Formula, Symmetry, Case, measured, Method, Remark, Result
rocksalt magnesium oxide, -, "Pd-on-Mg substitution, neutral charge state, spin magnetic moment 2 μB", -, r2SCAN + T-matrix and Boltzmann transport, this method missed its lab check; leaves out scattering by the defect's spin or reorientation, lattice thermal conductivity at 300 K (1e17 defects/cm³) 53.7 W/(m K); lattice thermal conductivity at 300 K (1e18 defects/cm³) 53.5 W/(m K); lattice thermal conductivity at 300 K (1e19 defects/cm³) 51.3 W/(m K); lattice thermal conductivity at 300 K (1e20 defects/cm³) 40.9 W/(m K); lattice thermal conductivity at 300 K (1e21 defects/cm³) 19.8 W/(m K)
B4 zinc oxide, -, "pair made of a vacant O site and a Ga-on-Zn substitution, total spin moment of 0 μB in the +3 charge state and 1 μB in the +2 charge state, with a metastable structure in the +3 charge state", -, DD-r2SCAN, "one charge is never the lowest (negative U); the pair isn't bound at some charges; from an extrapolated curve; such barriers missed their lab check, and real ones can be far lower", classical capture barrier from the configuration-coordinate curves (electron capture at charge +3) 0.08 eV; Marcus capture barrier (electron capture at charge +3) 0.04 eV; Marcus capture barrier (hole capture at charge +2) 0.02 eV
otherwise H-covered Ge(001)-2×1, -, "reaction F* + H* → HF(g) (recombinative desorption) at facing atoms of two dimer rows (Ge-F and Ge-H), 2.56 nm² cell", -, transition-state theory on RPBE//r2SCAN+rVV10, "r2SCAN+rVV10 missed its lab check on barriers; a state with two lone dangling bonds may have a lower, spin-polarized form", log10 of the rate constant of crossing the barrier in s⁻¹ (300 °C) -2.4; log10 of the rate constant of crossing the barrier in s⁻¹ (400 °C) 0.0; log10 of the rate constant of crossing the barrier in s⁻¹ (500 °C) 1.8
gaseous SbBr3, -, "from the crystal with space group Pnma, 4 formula units per primitive cell", -, rev-vdW-DF2, -, dipole moment 2.16 D; lowest harmonic wavenumber 70 cm-1; mean Sb-Br bond length 2.528 Å
m-HfO2(001) between two Ti3AlC(001) contacts, -, C atom (bonded to 5 Ti at 2.02 to 2.09 Å and 1 Al at 2.07 Å; bonded to the added Al; 2.1 Å into the electrode from the electrode's outer plane) at Al on Ti's site (in the electrode's outer plane) in a stack, -, PBEsol ΔSCF on r2SCAN geometries, atoms' shifts narrowly missed their lab check; one small model of the interface; the stack's own moments are left out, core-level C 1s binding-energy shift (relative to the same atom without the defect) 0.05 eV; initial-state part of the C 1s shift (relative to the same atom without the defect) 0.06 eV; final-state (screening) part of the C 1s shift (relative to the same atom without the defect) -0.01 eV
aqueous cleavage of the Si-O bond of SiH(CH3)2-OSiH3 (a cluster model of a silylated oxide or low-k film) by H3PO4, -, "with 3 extra water molecules treated explicitly, 1 mol L⁻¹ etchant, direct pathway involving no adduct", -, ωB97M-V/SMD//B3LYP-D4, this method missed its lab check, "Gibbs energy of the reactant complex relative to the separated reactants (25 °C) 25.3 kJ/mol; Gibbs energy of the transition state relative to the separated reactants (Si-O forms, Si-O breaks and 2 H transfers, 25 °C) 88.7 kJ/mol; Gibbs energy of the product complex relative to the separated reactants (25 °C) 22.3 kJ/mol"
"Si0.5Ge0.5(100)-(2×1), with one Cl on each dimer atom", -, "C atom (bonded to 3 H and N; C-N 1.49 Å; one of 2 alike) of intact adsorbed Hf(NMe2)4, coverage 0.82 per nm²", -, HSE06 ΔSCF on r2SCAN+rVV10 geometries, "not checked against measurements; one random arrangement of the alloy; at best metastable, as a reacted form is lower", "core-level C 1s binding-energy shift (relative to C bonded to 3 H and N in gaseous Hf(NMe2)4, a mean over 8 such atoms) 0.18 eV"
reconstructed F-terminated a-SiO2 surface, -, "one impact of a neutral 25 eV Xe atom, projectile launched perpendicular to the surface, aimed to miss fluorine 1.4 Å deep by 0.56 Å and silicon 2.3 Å deep by 0.92 Å, 0 K substrate, depths taken from the highest host atom, negative above it", -, r2SCAN molecular dynamics, "the total energy wasn't well conserved; one trajectory, not a mean; a learned potential made the glass", kinetic energy of the slab (at 1.3 fs) 0.00 eV; kinetic energy of the slab (at 11.6 fs) 0.00 eV; kinetic energy of the slab (at 22.4 fs) 0.08 eV; kinetic energy of the slab (at 33.9 fs) 2.27 eV; kinetic energy of the slab (at 47.1 fs) 7.76 eV; kinetic energy of the slab (at 63.3 fs) 7.34 eV
the reaction SiHCl3* → SiCl3* + H* on Si-terminated MnP-type RhSi(011) (axes b < a < c) precovered with 12.6 Si per nm², -, 1.58 nm² cell, -, harmonic transition-state theory on r2SCAN+rVV10//rev-vdW-DF2, "the same calculation in rev-vdW-DF2 missed its lab check on clean surfaces' barriers; the search may have missed a lower arrangement of the layer; may be too fast, as any rise to the separated fragments isn't counted", log10 of the forward rate constant in s⁻¹ (200 °C) 8.9; log10 of the forward rate constant in s⁻¹ (300 °C) 9.5; log10 of the forward rate constant in s⁻¹ (400 °C) 9.8; log10 of the reaction probability per collision from the gas (300 °C) -2.9
iridium oxide, "P4_2/mnm, no. 136", "chlorine trapped by the oxygen vacancy, Cl with 3 Ir and 5 O neighbors", -, RPBE on rescaled r2SCAN geometries, not checked against measurements, "binding energy of interstitial Cl to the vacancy (positive if they attract, without zero-point energy) 6.10 eV; binding energy of interstitial Cl to the vacancy (positive if they attract, with zero-point energy from r2SCAN) 6.09 eV"
gaseous Ge(OH)(iPr-amd), -, "name: (N,N'-diisopropylacetamidinato)(hydroxo)germanium", -, PBE0-D3(BJ)//ωB97X-D3(BJ), not checked against measurements; the ion is at best metastable, anion vertical detachment energy (the anion is rearranged) 1.09 eV
NiAl (CsCl-type) Σ9[1-10](221) STGB with Ti on Ni sites, -, solute coverage 1.35 atoms/nm², -, DFT-r2SCAN, a lower structure may exist, "shortest Ti-Ni distance 2.47 Å; shortest Ti-Al distance 2.58 Å; Bader charge of the Ti solute 1.05 e; expansion normal to the boundary, relative to the clean one 0.10 Å"
"bare, unpassivated amorphous HfO2", -, "surface Hf atom (bonded to 5 O, and to O of the adsorbate; 1.9 Å below the adsorbate-free surface's top heavy atom) beside reacted EtOH (split into C2H5O (on Hf) and H (on O)), surface coverage 0.84 nm⁻²", -, HSE06 ΔSCF on r2SCAN+rVV10 geometries, "its lab check passed, but had no case like this; one small patch, and a learned potential made the glass; other products may be lower; less sure for a transition metal in a compound", core-level Hf 4f7/2 binding-energy shift (relative to the substrate's own line) -0.19 eV
H-covered Ge(001)-2×1, -, "reaction Ge2H6(g) + H* → GeH3* + GeH4(g) (exchange with a surface group; the molecule's Ge atom gives one of its own H atoms to the leaving group, and takes the surface's) at a surface Sn atom next to Ge, 2.56 nm² simulation cell", -, r2SCAN+rVV10, the path's product lies well above the lowest, length of the new Ge-Sn bond in the product 2.85 Å; length of the new Ge-H bond in the product 1.59 Å
zinc-blende InP, F-43m, "Mn on In's site, in its lowest form at each charge", "InP (F-43m): defect level above the valence band 0.22004 eV (for Mn, acceptor, infrared absorption)", DFT-r2SCAN, -, transition level above valence band (0/-1) 0.17 eV; pressure coefficient of the transition level's height above the valence band (0/-1) 12 meV/GPa; pressure coefficient of the transition level's depth below the conduction band (0/-1) 73 meV/GPa
amorphous In-Ga-Zn-O (In:Ga:Zn = 3:2:1), -, "random atom, in the absence of defects", -, LAK ΔSCF on r2SCAN geometries, not checked against measurements; a learned potential made the glass, "core-level In 3d binding-energy shift (relative to its element's mean in the defect-free film, mean over 16 sites) 0.05 eV; core-level In 3d binding-energy shift (relative to its element's mean in the defect-free film, lowest of 16 sites) -0.53 eV; core-level In 3d binding-energy shift (relative to its element's mean in the defect-free film, highest of 16 sites) 0.48 eV; scatter (1σ) of the core-level In 3d binding-energy shift (over 16 sites) 0.25 eV; core-level In 3d binding-energy shift (relative to its element's mean in the defect-free film, mean over the 7 sites where it's bonded to 5 O) 0.17 eV; core-level In 3d binding-energy shift (relative to its element's mean in the defect-free film, mean over the 8 sites where it's bonded to 6 O) -0.08 eV"